Calculated properties

transition-state theory on r2SCAN+rVV10 gives the reaction HfCl4 → HfCl3* + Cl* at a full inhibitor layer of acetic acid (bound by AcOH → C2H3O2* + ½ H2; 7.4 per nm²) on bare W(110) (1.48 nm² cell, gas at 10 Pa) (remark: not checked against measurements; from a constrained structure, not a true saddle; the inhibitors move aside, over an unknown barrier; the product can fall back, so it assumes a further step that takes 1 s; the top may be a constrained point on the way into the layer; with estimated vibrations) a log10(net TOF / s⁻¹) at 150 °C, without competing reactions of -17.5, a log10(net TOF / s⁻¹) at 250 °C, without competing reactions of -16.8 and a log10(net TOF / s⁻¹) at 350 °C, without competing reactions of -16.3.
transition-state theory on ωB97M-V//r2SCAN+rVV10 predicts that the reaction O-[C3H9Si]* + Hf(OtBu)4 → O-Hf(OtBu)3* + [C3H9Si]OtBu (Hf(OtBu)4 = tetrakis(tert-butoxo)hafnium) at a full inhibitor layer of (dimethylamino)trimethylsilane (bound by SiMe3(NMe2) + H* → SiC3H9* + C2H7N; 2.8 per nm²) on a-SiO$_{2}$ with a surface OH coverage of 4.1 per nm² (in-plane cell area 1.45 nm², pressure of the gas 10 Pa) (remark: not checked against measurements; one patch of a glass that a learned potential made; the slab has a lower form; with estimated vibrations) has a log10(net TOF / s⁻¹) at 150 °C, without competing reactions of -28.6, a log10(net TOF / s⁻¹) at 250 °C, without competing reactions of -24.7 and a log10(net TOF / s⁻¹) at 350 °C, without competing reactions of -22.1.